Simulation summary

PET-OMat-S (machine-learned potential) run on Al7P4As2Sb in R3m, rhombohedral finished: B_0 = 71 GPa